Calculated properties

According to r2SCAN meta-GGA, Sc5Ir2Ga5 in Immm has an interband ε2 (3 eV) of 14 and an interband ε2 (5 eV) of 10.
At the r2SCAN meta-GGA level, Sc8AsSe4S3 in R-3m shows an interband ε2 (3 eV) of 3.6 and an interband ε2 (5 eV) of 8.0.
At the r2SCAN meta-GGA level, rhombohedral La2Rh6SnB in R-3m, no. 166 shows an interband ε2 (3 eV) of 11 and an interband ε2 (5 eV) of 7.6.
According to r2SCAN meta-GGA, HfZnIn2 in P4/mmm has an interband ε2 (0.5 eV) of 11, an interband ε2 (0.75 eV) of 15, an interband ε2 (1 eV) of 15, an interband ε2 (1.25 eV) of 13, an interband ε2 (1.5 eV) of 15 and an interband ε2 (2 eV) of 30.
At the r2SCAN meta-GGA level, Zr3Al in P63/mmc shows an interband ε2 (0.5 eV) of 79, an interband ε2 (0.75 eV) of 53, an interband ε2 (1 eV) of 55, an interband ε2 (1.25 eV) of 43, an interband ε2 (1.5 eV) of 27 and an interband ε2 (2 eV) of 24.
At the r2SCAN meta-GGA level, LuPd5As in P4/mmm shows an interband ε2 (3 eV) of 12 and an interband ε2 (5 eV) of 8.6.
According to r2SCAN meta-GGA, MgFe2 in P63/mmc has an interband ε2 (0.5 eV) of 88, an interband ε2 (0.75 eV) of 37, an interband ε2 (1 eV) of 27, an interband ε2 (1.25 eV) of 21, an interband ε2 (1.5 eV) of 21 and an interband ε2 (2 eV) of 16.
At the r2SCAN meta-GGA level, hexagonal Ca3AuIn3Si2 in P-62m, no. 189 shows an interband ε2 (0.5 eV) of 7.5, an interband ε2 (0.75 eV) of 9.2, an interband ε2 (1 eV) of 16, an interband ε2 (1.25 eV) of 32, an interband ε2 (1.5 eV) of 36 and an interband ε2 (2 eV) of 32.
At the r2SCAN meta-GGA level, tetragonal Mg4Pt3Au in P4/mmm, no. 123 shows an interband ε2 (3 eV) of 7.7 and an interband ε2 (5 eV) of 4.1.
At the r2SCAN meta-GGA level, Sr2Ir3PdAs4 in P-4m2 shows an interband ε2 (0.5 eV) of 60, an interband ε2 (0.75 eV) of 53, an interband ε2 (1 eV) of 25, an interband ε2 (1.25 eV) of 28, an interband ε2 (1.5 eV) of 20 and an interband ε2 (2 eV) of 8.7.
According to r2SCAN meta-GGA, orthorhombic Mg5PdAu2 in Pbam, no. 55 has an interband ε2 (0.5 eV) of 113, an interband ε2 (0.75 eV) of 67, an interband ε2 (1 eV) of 44, an interband ε2 (1.25 eV) of 28, an interband ε2 (1.5 eV) of 16 and an interband ε2 (2 eV) of 9.1.
According to r2SCAN meta-GGA, orthorhombic Mo3Rh4 in Immm, no. 71 has an interband ε2 (3 eV) of 30 and an interband ε2 (5 eV) of 8.9.
At the r2SCAN meta-GGA level, tetragonal MgCoRh2 in P4/mmm, no. 123 shows an interband ε2 (0.5 eV) of 25, an interband ε2 (0.75 eV) of 24, an interband ε2 (1 eV) of 34, an interband ε2 (1.25 eV) of 44, an interband ε2 (1.5 eV) of 45 and an interband ε2 (2 eV) of 28.
At the r2SCAN meta-GGA level, rhombohedral Hf3Co4Zn in R-3m, no. 166 shows an interband ε2 (3 eV) of 17 and an interband ε2 (5 eV) of 12.
At the r2SCAN meta-GGA level, tetragonal Sc5RuZn4 in P4/mmm, no. 123 shows an interband ε2 (0.5 eV) of 14, an interband ε2 (0.75 eV) of 6.2, an interband ε2 (1 eV) of 9.0, an interband ε2 (1.25 eV) of 15, an interband ε2 (1.5 eV) of 19 and an interband ε2 (2 eV) of 15.
At the r2SCAN meta-GGA level, orthorhombic La2Ni3Zn in Fmmm, no. 69 shows an interband ε2 (0.5 eV) of 57, an interband ε2 (0.75 eV) of 39, an interband ε2 (1 eV) of 32, an interband ε2 (1.25 eV) of 33, an interband ε2 (1.5 eV) of 29 and an interband ε2 (2 eV) of 24.